Calculations on the band of the O-H stretch of hydrogen-bonded OH bonded to Si (one mode per cell) at the reacting site after the step O-MoCl3(OH)* + H2O → O-MoCl2(OH)2* + HCl (earlier: MoCl5 binds at O-H and loses Cl as HCl, then H2O replaces the grafted group's Cl with OH, releasing HCl) on hydroxylated α-cristobalite SiO2(101) (single silanols, 4.9 OH/nm²) (1.6 nm² cell) with PBEsol (remark: the product may have lower forms) yield a mean bond length ⟨r⟩ of the stretching bonds of 0.992 Å. Calculations on the band of the symmetric C-H stretch of CH2 bonded to C and Ru (one mode per cell) at the reacting site after the step Pt(MeCp)Me3 → C9H15Pt* + H* (Pt(MeCp)Me3 dissociates at a C-H bond of the ring's methyl) on bare Ru(0001) (1.0 nm² cell) with PBEsol (remark: the product may have lower forms) yield a mean bond length ⟨r⟩ of the stretching bonds of 1.100 Å. With r2SCAN+rVV10, we obtain for the band of the O-H stretch of hydrogen-bonded OH bonded to two Zr (one mode per cell) at the reacting site after the step O-H* + HfCl4 → O-HfCl3* + HCl on hydroxylated m-ZrO2(-111) with 4.5 bridging OH/nm² (1.3 nm² cell) (remark: the product may have lower forms) a mean bond length ⟨r⟩ of the stretching bonds of 0.967 Å, a Cartesian interatomic force constant along the bond of 45.8 eV/Å² and a hydrogen-bonding distance r(H···Cl) of 2.23 Å. Calculations on the band of the Si-N stretch of NH2 bonded to Si (3 modes per cell) on β-Si3N4(10-10) surface terminated with 4.5 NH2 and 4.5 NH per nm² (1.3 nm² cell) with r2SCAN+rVV10 yield a mean bond length ⟨r⟩ of the stretching bonds of 1.729 Å, a Cartesian interatomic force constant along the bond of 19.8 eV/Å² and an assigned motion's contribution to the vibrational band of 67 %. With PBEsol, we obtain for the band of the Ge-O stretch of OH bonded to Ge (3 modes per cell) at the reacting site before the step O-H* + Hf(NEtMe)4 → O-Hf(NEtMe)3* + HNEtMe on (OH + H)/Ge(100)-(2×1) with one pair on every dimer and all pairs oriented alike along the row (1.3 nm² cell) a mean bond length ⟨r⟩ of the stretching bonds of 1.814 Å. With r2SCAN+rVV10, we obtain for the band of the antisymmetric Mo-F stretch of F bonded to Mo (the lower in wavenumber of 2 such; one mode per cell) at the reacting site after the step MoF6 → MoF5* + F* on bare iridium (111) substrate (1.0 nm² cell) (remark: the product may have lower forms) a mean bond length ⟨r⟩ of the stretching bonds of 1.839 Å and a Cartesian interatomic force constant along the bond of 24.6 eV/Å². Calculations on the band of the antisymmetric C-H stretch of CH3 bonded to N (2 modes per cell) at the reacting site before the step NMe2* + H* → HNMe2 (earlier: HNMe2 dissociates at a bond to H) on bare molybdenum (110) substrate (1.1 nm² cell) with rev-vdW-DF2 yield a mean bond length ⟨r⟩ of the stretching bonds of 1.108 Å. Calculations on the band of the symmetric Hf-O stretch of OH bonded to two Hf (mixed with the bend of OH bonded to two Hf; Hf-O stretch of OH bonded to two Hf; 2 modes per cell) at the reacting site after the step O-H* + HfBr4 → O-HfBr3* + HBr on hydroxylated (-111) face of monoclinic-phase HfO2 with singly coordinated OH at 2.3 nm⁻² and bridging OH at 2.3 nm⁻² (1.3 nm² cell) with r2SCAN+rVV10 (remark: the product may have lower forms) yield a mean bond length ⟨r⟩ of the stretching bonds of 2.116 Å and a Cartesian interatomic force constant along the bond of 6.4 eV/Å².